LaH2Br [R-3m] | HSE06+D3 | minimum optical phonon frequency ω_min at the Γ point (imaginary modes negative) 40.54 cm-1